* Rb3Er(PO4)2(10-10) [P-3m1], Rb (out of RbPO) termination above O, PO (out of RbPO) and 2 O: r2SCAN out-of-plane displacement of outer rubidium atoms (positive away from the slab centre) 0.14 Å
* tarapacaite (K2CrO4), (010) surface, O termination above K2CrO2: r2SCAN out-of-plane displacement of outer oxygen atoms (positive away from the slab centre) -0.12 Å
* BaY2CuO5 [Pnma], (001) surface, ending in Cu over 2 O: r2SCAN out-of-plane displacement of outer copper atoms (positive away from the slab centre) 0.42 Å
* BaSn(110) [Cmcm], Ba termination above Sn: r2SCAN out-of-plane displacement of outer barium atoms (positive away from the slab centre) -0.21 Å
* YbVO4 [I41/amd], (100) surface, ending in O over YbVO2: r2SCAN out-of-plane displacement of outer oxygen atoms (positive away from the slab centre) -0.06 Å
* CsAuTe(001) [Pmma], CsTe termination above 2 Au: r2SCAN+rVV10 out-of-plane displacement of outer tellurium atoms (positive away from the slab centre) 0.02 Å, out-of-plane displacement of outer cesium atoms (positive away from the slab centre) 0.02 Å
* AgRuF6 [R-3], (01-12) surface, ending in F over 2 F: r2SCAN out-of-plane displacement of outer fluorine atoms (positive away from the slab centre) 0.05 Å
* Mg2Ag2In(001) [C2/c], Ag termination above Mg: r2SCAN out-of-plane displacement of outer silver atoms (positive away from the slab centre) -0.36 Å
* L10 NbIr(001), a half layer of Ir termination above Nb: r2SCAN out-of-plane displacement of outer iridium atoms (positive away from the slab centre) -0.20 Å
* ZrPd2Pt5(114) [I4/mmm], ZrPd2Pt5 termination above ZrPd2Pt5: r2SCAN out-of-plane displacement of outer palladium atoms (positive away from the slab centre) -0.06 Å, out-of-plane displacement of outer zirconium atoms (positive away from the slab centre) -0.02 Å
* SnS2O6F2(001) [P2_1/c], O termination above O, S, F, O, F and Sn: r2SCAN+rVV10 out-of-plane displacement of outer oxygen atoms (positive away from the slab centre) -0.68 Å
* Hg3ZrS2Cl6(11-1) [P2_1/c], Hg termination above Cl: r2SCAN+rVV10 out-of-plane displacement of outer mercury atoms (positive away from the slab centre) -1.41 Å
* Y4Zr3O12 [P-1], (21-3) surface, ending in Y2ZrO6 over Zr: r2SCAN out-of-plane displacement of outer zirconium atoms (positive away from the slab centre) -0.37 Å, out-of-plane displacement of outer yttrium atoms (positive away from the slab centre) -0.25 Å
* Pr2TiO5(001) [Pnma], O termination above Pr: r2SCAN out-of-plane displacement of outer oxygen atoms (positive away from the slab centre) 0.00 Å
* Sc2MoO6(110) [P4_2/mnm], O termination above 2 O: r2SCAN out-of-plane displacement of outer oxygen atoms (positive away from the slab centre) 0.14 Å
* Ag(NH3)Br(010) [P2_1/m], H termination above AgNHBr: r2SCAN+rVV10 out-of-plane displacement of outer hydrogen atoms (positive away from the slab centre) 0.16 Å
* C5H3ClCuNS [P21/c], (001) surface, ending in H over H, C (out of CH), C (out of CN), Cl (out of CSCl), C, C, CS (out of CSCl), N (out of CN), H (out of CH), Cu and H: r2SCAN+rVV10 out-of-plane displacement of outer hydrogen atoms (positive away from the slab centre) 0.20 Å
* Sc2ZrO(10-10) [P6_3/mmc], Zr (out of Sc2Zr) termination above 2 Sc (out of Sc2Zr) and 2 O: r2SCAN out-of-plane displacement of outer zirconium atoms (positive away from the slab centre) -0.05 Å
* YNb3S6(10-10) [P6_3/mcm], NbS2 termination above YNbS2: r2SCAN out-of-plane displacement of outer niobium atoms (positive away from the slab centre) -0.28 Å, out-of-plane displacement of outer sulfur atoms (positive away from the slab centre) 0.09 Å
* Y2HfIr3(110) [P4/mmm], Y2HfIr3 termination above Y2HfIr3: r2SCAN out-of-plane displacement of outer iridium atoms (positive away from the slab centre) -0.18 Å, out-of-plane displacement of outer yttrium atoms (positive away from the slab centre) 0.27 Å, out-of-plane displacement of outer hafnium atoms (positive away from the slab centre) -0.06 Å
* La3YO6 [Ia-3], (111) surface, ending in 3 O over 3 O and 3 O: r2SCAN out-of-plane displacement of outer oxygen atoms (positive away from the slab centre) -0.13 Å
* BaMgNiF6(10-10) [P-31c], Ni (out of MgNi) termination above a half layer of F, a half layer of F, Mg (out of MgNi) and Ba2F4: r2SCAN+U out-of-plane displacement of outer nickel atoms (positive away from the slab centre) -0.29 Å
* Ba3P2S8(10-11) [P-3m1], 2 S termination above Ba: r2SCAN+rVV10 out-of-plane displacement of outer sulfur atoms (positive away from the slab centre) 0.05 Å
* Mg2TaN3(131) [C2/m], Mg2TaN3 termination above Mg2TaN3: r2SCAN out-of-plane displacement of outer magnesium atoms (positive away from the slab centre) 0.02 Å, out-of-plane displacement of outer tantalum atoms (positive away from the slab centre) -0.13 Å